a-InGaZnO<sub>4</sub> at a low density of 4.75 g/cm³, O atom (bonded to 1 In and 2 Ga; 3.43 Å from the defect) at two interstitial H from a split H2 (charge 0; as one H on metal and a hydroxyl; the metals nearest to either H are Zn at 1.9 Å, In at 1.9 Å, Ga at 2.4 Å, In at 2.5 Å and Zn at 3.2 Å) by HSE06 on r²SCAN geometries (remark: such values missed their lab check; a learned potential made the glass) → ¹⁷O QCC (C_Q) 5.86 MHz
amorphous In-Ga oxide (In:Ga = 1:5), O atom (bonded to 1 In and 2 Ga; 2.74 Å from the defect) at interstitial H (charge +1; as a hydroxyl; nearest metals Ga at 2.4 Å, In at 2.6 Å, Ga at 2.7 Å, Ga at 2.9 Å and Ga at 3.0 Å) by HSE06 on r²SCAN geometries (remark: such values missed their lab check; a learned potential made the glass) → ¹⁷O QCC (C_Q) 5.43 MHz
a-GaZnO (Ga:Zn = 5:1), O atom (bonded to 3 Ga; 2.84 Å from the defect) at interstitial H (charge +1; as a hydroxyl; nearest metals Ga at 2.4 Å, Ga at 2.5 Å, Ga at 2.9 Å, Ga at 3.1 Å and Zn at 3.3 Å) by r²SCAN (remark: such values missed their lab check; a learned potential made the glass) → ¹⁷O QCC (C_Q) 5.59 MHz, asymmetry parameter of the nuclear quadrupole interaction 0.25
a-GaZnO (Ga:Zn = 1:2), O atom (bonded to 1 Ga and 2 Zn; to 1 Ga and 3 Zn without the defect; 1.85 Å from the defect) at an O vacancy (charge +2; the missing O was bonded to 2 Ga and 2 Zn; nearest metals Zn at 2.1 Å, Ga at 2.5 Å, Ga at 2.6 Å, Ga at 2.6 Å and Zn at 2.7 Å) by r²SCAN (remark: such values missed their lab check; a learned potential made the glass) → ¹⁷O QCC (C_Q) 4.95 MHz, asymmetry parameter of the nuclear quadrupole interaction 0.13
amorphous In-Ga-Zn oxide (In:Ga:Zn = 1:1:4), O atom (bonded to 1 In and 2 Ga at 1.83 to 2.18 Å), defect-free, quenched sample 6 by HSE06 on r²SCAN geometries (remark: such values missed their lab check; a learned potential made the glass) → ¹⁷O QCC (C_Q) 4.47 MHz
a-InGaO (In:Ga = 1:1), O atom (bonded to 2 In and 1 Ga; 2.93 Å from the defect) at interstitial H (charge +1; as a hydroxyl; nearest metals Ga at 2.3 Å, Ga at 2.4 Å, Ga at 2.7 Å, Ga at 2.8 Å and In at 2.9 Å) by HSE06 on r²SCAN geometries (remark: such values missed their lab check; a learned potential made the glass) → ¹⁷O QCC (C_Q) 6.02 MHz
amorphous oxide with a metal composition of In:Ga:Zn = 1:4:1, O atom (bonded to 3 Ga; 2.75 Å from the defect) at an O vacancy holding one H (charge -1; as H on metal; the missing O was bonded to 1 In and 2 Ga; nearest metals In at 1.8 Å, Ga at 1.8 Å, Ga at 2.4 Å, Ga at 3.2 Å and Ga at 3.3 Å) by LAK on r²SCAN geometries (remark: such values missed their lab check; a learned potential made the glass; metals trap two of the electrons, and in HSE06 such forms are almost never as stable as charge +1) → ¹⁷O QCC (C_Q) 4.76 MHz
a-InZnO (In:Zn = 1:1), O atom (bonded to 1 In and 3 Zn at 1.96 to 2.13 Å), pristine structure from quench run 6 by r²SCAN (remark: such values missed their lab check; a learned potential made the glass; the sign means little, as η is near 1) → ¹⁷O QCC (C_Q) -2.11 MHz, asymmetry parameter of the nuclear quadrupole interaction 0.92
a-GaZnO (Ga:Zn = 1:1), O atom (bonded to 2 Ga and 1 Zn; 2.68 Å from the defect) at an O vacancy (charge 0; the missing O was bonded to 3 Ga; nearest metals Ga at 1.5 Å, Ga at 1.9 Å, Ga at 2.1 Å, Zn at 3.2 Å and Zn at 3.6 Å) by r²SCAN (remark: such values missed their lab check; a learned potential made the glass; includes a lasting rearrangement of the glass) → ¹⁷O QCC (C_Q) 6.12 MHz, asymmetry parameter of the nuclear quadrupole interaction 0.59
amorphous In-Zn oxide (In:Zn = 1:2), O atom (bonded to 4 Zn at 1.93 to 2.03 Å), defect-free, quenched sample 7 by HSE06 on r²SCAN geometries (remark: such values missed their lab check; a learned potential made the glass) → ¹⁷O QCC (C_Q) -2.78 MHz
amorphous In-Zn oxide (In:Zn = 2:1), O atom (bonded to 3 In and 1 Zn; 3.55 Å from the defect) at an O vacancy (charge +2; the missing O was bonded to 2 In and 1 Zn; nearest metals In at 2.4 Å, Zn at 2.6 Å, In at 2.8 Å, In at 3.0 Å and In at 3.1 Å) by HSE06 on r²SCAN geometries (remark: such values missed their lab check; a learned potential made the glass; the sign means little, as η is near 1) → ¹⁷O QCC (C_Q) -3.49 MHz
amorphous In-Ga-Zn oxide (In:Ga:Zn = 2:1:2), O atom (bonded to 2 In and 1 Zn; 3.12 Å from the defect) at an O vacancy with one H 3.5 Å away (charge -1; as H on metal; the missing O was bonded to 1 In, 1 Ga and 1 Zn; the metals nearest to the vacant site are Zn at 1.7 Å, In at 1.9 Å, In at 2.4 Å, Zn at 3.3 Å and In at 3.4 Å) by r²SCAN (remark: such values missed their lab check; a learned potential made the glass; it may ionize in a larger cell; metals trap two of the electrons, and in HSE06 such forms are almost never as stable as charge +1) → ¹⁷O QCC (C_Q) 3.04 MHz, asymmetry parameter of the nuclear quadrupole interaction 0.54
amorphous oxide with a metal composition of In:Ga:Zn = 2:3:1, O atom (bonded to 1 In, 1 Ga and 2 Zn at 1.85 to 2.30 Å), pristine structure from quench run 5 by r²SCAN (remark: such values missed their lab check; a learned potential made the glass) → ¹⁷O QCC (C_Q) 3.22 MHz, asymmetry parameter of the nuclear quadrupole interaction 0.84
amorphous In-Ga-Zn oxide (In:Ga:Zn = 3:1:1), O atom (bonded to 2 In and 2 Zn; 3.57 Å from the defect) at interstitial H (charge -1; as a hydroxyl; nearest metals Ga at 2.4 Å, Zn at 2.5 Å, In at 2.6 Å, In at 2.8 Å and In at 2.9 Å) by r²SCAN (remark: such values missed their lab check; a learned potential made the glass; it may ionize in a larger cell; metals trap two of the electrons, and in HSE06 such forms are almost never as stable as charge +1; includes a lasting rearrangement of the glass) → ¹⁷O QCC (C_Q) -1.83 MHz, asymmetry parameter of the nuclear quadrupole interaction 0.23
amorphous In-Zn oxide (In:Zn = 1:3), O atom (bonded to 1 In and 3 Zn; 2.73 Å from the defect) at an O vacancy holding two H (charge 0; as two H on metals; the missing O was bonded to 1 In and 3 Zn; nearest metals In at 2.0 Å, Zn at 2.1 Å, Zn at 2.1 Å, Zn at 2.3 Å and In at 3.3 Å) by r²SCAN (remark: such values missed their lab check; a learned potential made the glass) → ¹⁷O QCC (C_Q) -1.58 MHz, asymmetry parameter of the nuclear quadrupole interaction 0.88
amorphous oxide with a metal composition of In:Ga:Zn = 5:1:6, O atom (bonded to 2 In and 2 Zn at 1.95 to 2.25 Å), pristine structure from quench run 7 by r²SCAN (remark: such values missed their lab check; a learned potential made the glass) → ¹⁷O QCC (C_Q) -1.99 MHz, asymmetry parameter of the nuclear quadrupole interaction 0.84
amorphous In-Ga-Zn oxide (In:Ga:Zn = 1:2:1), O atom (bonded to 2 Ga and 1 Zn; 3.34 Å from the defect) at an O vacancy (charge 0; the missing O was bonded to 2 In and 1 Ga; nearest metals Zn at 1.5 Å, Ga at 1.8 Å, In at 2.2 Å, In at 2.4 Å and In at 3.7 Å) by LAK on r²SCAN geometries (remark: such values missed their lab check; a learned potential made the glass) → ¹⁷O QCC (C_Q) 4.64 MHz
amorphous oxide with a metal composition of In:Ga:Zn = 1:1:2, O atom (bonded to 1 Ga and 3 Zn; 3.33 Å from the defect) at an O vacancy (charge 0; the missing O was bonded to 2 Ga and 1 Zn; nearest metals Ga at 1.5 Å, Ga at 1.7 Å, Zn at 2.0 Å, Zn at 3.5 Å and Ga at 3.6 Å) by HSE06 on r²SCAN geometries (remark: such values missed their lab check; a learned potential made the glass) → ¹⁷O QCC (C_Q) -2.99 MHz
amorphous oxide with a metal composition of In:Ga:Zn = 10:1:1, O atom (bonded to 3 In; 3.51 Å from the defect) at interstitial H (charge +1; as a hydroxyl; nearest metals Zn at 2.5 Å, In at 2.8 Å, In at 2.9 Å, In at 2.9 Å and In at 3.0 Å) by HSE06 on r²SCAN geometries (remark: such values missed their lab check; a learned potential made the glass) → ¹⁷O QCC (C_Q) 3.68 MHz
amorphous In-Zn oxide (In:Zn = 5:1), O atom (bonded to 4 In; 3.49 Å from the defect) at an O vacancy with one H 2.3 Å away (charge -1; as H on metal; the missing O was bonded to 1 In and 2 Zn; the metals nearest to the vacant site are Zn at 1.5 Å, Zn at 1.6 Å, In at 1.8 Å, In at 3.0 Å and In at 3.7 Å) by r²SCAN (remark: such values missed their lab check; a learned potential made the glass; it may ionize in a larger cell; metals trap two of the electrons, and in HSE06 such forms are almost never as stable as charge +1) → ¹⁷O QCC (C_Q) 3.15 MHz, asymmetry parameter of the nuclear quadrupole interaction 0.60
a-InZnO (In:Zn = 1:5), O atom (bonded to 1 In and 3 Zn; 2.64 Å from the defect) at an O vacancy with one H 2.6 Å away (charge +1; as H on metal; the missing O was bonded to 1 In and 3 Zn; the metals nearest to the vacant site are Zn at 2.4 Å, Zn at 2.6 Å, Zn at 2.7 Å, In at 2.9 Å and Zn at 3.1 Å) by HSE06 on r²SCAN geometries (remark: such values missed their lab check; a learned potential made the glass; includes a lasting rearrangement of the glass) → ¹⁷O QCC (C_Q) -2.15 MHz
a-InGaO (In:Ga = 2:1), O atom (bonded to 3 In and 1 Ga at 2.04 to 2.35 Å), pristine structure from quench run 4 by HSE06 on r²SCAN geometries (remark: such values missed their lab check; a learned potential made the glass) → ¹⁷O QCC (C_Q) -1.84 MHz
amorphous Ga-Zn oxide (Ga:Zn = 1:5), O atom (bonded to 1 Ga and 2 Zn at 1.81 to 1.92 Å) (the lower in coupling of 2 such), defect-free, quenched sample 6 by r²SCAN (remark: such values missed their lab check; a learned potential made the glass) → ¹⁷O QCC (C_Q) 4.20 MHz, asymmetry parameter of the nuclear quadrupole interaction 0.71
amorphous Ga<sub>2</sub>O<sub>3</sub>, O atom (bonded to 3 Ga; 3.09 Å from the defect) (the lower in coupling of 2 such) at interstitial H (charge -1; as a hydroxyl; nearest metals Ga at 2.4 Å, Ga at 2.5 Å, Ga at 2.7 Å, Ga at 2.9 Å and Ga at 3.2 Å) by r²SCAN (remark: such values missed their lab check; a learned potential made the glass; metals trap two of the electrons; includes a lasting rearrangement of the glass) → ¹⁷O QCC (C_Q) 5.47 MHz, asymmetry parameter of the nuclear quadrupole interaction 0.49
amorphous In-Ga-Zn oxide (In:Ga:Zn = 1:3:6), O atom (bonded to 1 In, 1 Ga and 1 Zn; 2.85 Å from the defect) at an O vacancy holding one H (charge +1; as H on metal; the missing O was bonded to 1 Ga and 3 Zn; nearest metals Zn at 1.8 Å, Zn at 1.8 Å, Zn at 2.7 Å, Zn at 2.9 Å and Ga at 2.9 Å) by HSE06 on r²SCAN geometries (remark: such values missed their lab check; a learned potential made the glass; includes a lasting rearrangement of the glass) → ¹⁷O QCC (C_Q) 5.91 MHz
a-InGaO (In:Ga = 3:1), O atom (bonded to 4 In; 2.68 Å from the defect) at interstitial H (charge -1; as H on metal; nearest metals In at 1.8 Å, In at 2.1 Å, In at 2.3 Å, In at 2.8 Å and In at 3.5 Å) by r²SCAN (remark: such values missed their lab check; a learned potential made the glass; usually not the lowest form at this charge) → ¹⁷O QCC (C_Q) 0.63 MHz, asymmetry parameter of the nuclear quadrupole interaction 0.62
amorphous In-Ga-Zn oxide (In:Ga:Zn = 4:1:1), O atom (bonded to 3 In and 1 Ga; 2.93 Å from the defect) at an O vacancy (charge +2; the missing O was bonded to 2 In and 1 Ga; nearest metals In at 2.3 Å, Ga at 2.6 Å, In at 2.8 Å, Zn at 3.0 Å and In at 3.8 Å) by r²SCAN (remark: such values missed their lab check; a learned potential made the glass) → ¹⁷O QCC (C_Q) 4.21 MHz, asymmetry parameter of the nuclear quadrupole interaction 0.65
amorphous oxide with a metal composition of In:Ga:Zn = 2:1:3, O atom (bonded to 2 In and 2 Zn; 3.18 Å from the defect) at an O vacancy holding one H (charge -1; as H on metal; the missing O was bonded to 1 Ga and 3 Zn; nearest metals Ga at 1.8 Å, Zn at 1.9 Å, Zn at 2.5 Å, Zn at 2.9 Å and Zn at 3.3 Å) by LAK on r²SCAN geometries (remark: such values missed their lab check; a learned potential made the glass; it may ionize in a larger cell; metals trap two of the electrons, and in HSE06 such forms are almost never as stable as charge +1) → ¹⁷O QCC (C_Q) 1.43 MHz
amorphous oxide with a metal composition of In:Ga:Zn = 3:2:1, O atom (bonded to 1 In and 2 Ga at 1.83 to 2.13 Å), pristine structure from quench run 3 by r²SCAN (remark: such values missed their lab check; a learned potential made the glass) → ¹⁷O QCC (C_Q) 6.16 MHz, asymmetry parameter of the nuclear quadrupole interaction 0.61
amorphous In-Ga oxide (In:Ga = 1:2), O atom (bonded to 1 In and 2 Ga; 2.78 Å from the defect) at an O vacancy holding one H (charge +1; as H on metal; the missing O was bonded to 1 In and 3 Ga; nearest metals Ga at 1.9 Å, Ga at 1.9 Å, Ga at 2.4 Å, In at 2.7 Å and Ga at 3.2 Å) by r²SCAN (remark: such values missed their lab check; a learned potential made the glass) → ¹⁷O QCC (C_Q) 4.13 MHz, asymmetry parameter of the nuclear quadrupole interaction 0.60